Simulation summary

ZnCd₃Se₂S₂ in Pm was studied in PET-OMat-S (machine-learned potential), where its ΔE_mix vs. Pmn21 Zn₂SeS and Pmn21 Cd₂SeS equals 17.55 meV per atom.
Zn₃CdSe₂S₂ in Pm was studied in revPBE+D3 (remark: doubtful: it includes the strain energy of another functional's geometry), where its ΔE_mix vs. Pmn21 Zn₂SeS and Pmn21 Cd₂SeS equals 8.403 meV per atom.